Calculated properties

| Crystal | Method | d(Rh–C) at the transition state for the bond being cleaved [Å] | Imaginary frequency of the transition state (magnitude, rigid slab) [1/cm] | net charge on the adsorbate at the saddle point (Bader partitioning) [e] | E_ZPE(TS) − E_ZPE(IS) [eV] |
|---|---|---|---|---|---|
| breakdown of RhO(CH₂CHCHCH₂) already adsorbed on rhodium (100) into RhO* and CH₂CHCHCH₂* | rev-vdW-DF2 | 2.95 | 114 | -0.74 | -0.04 |